Computed values

HSE06 hybrid DFT run on C22H20N2O8 [P-1] finished: calculated band gap = 4.12 eV
HSE06 hybrid DFT run on C4H4BrKN2O3 [P2_1/c, No. 14] finished: calculated band gap = 4.49 eV
HSE06 hybrid DFT run on double perovskite OsYSr2O6 finished: calculated band gap = 2.17 eV
r2SCAN meta-GGA run on Pd12GeBi3 [P4/mmm, No. 123] finished: calculated band gap = 0.00 eV